Simulation summary

Ge, (Al$_\text{Ge}$ + Bi$_\text{Ge}$) complex, at the experimental lattice parameters, charge state 0; r2SCAN meta-GGA; Bader charge of Ge (mean over 3 atoms 3.0 Å from the defect's centre) -0.51 e; Bader charge of Ge (mean over 3 atoms 3.4 Å from the defect's centre) -0.02 e; Bader charge of Ge (mean over 5 atoms 4.2 Å from the defect's centre) 0.01 e; Bader charge of Ge (mean over 3 atoms 4.9 Å from the defect's centre) 0.00 e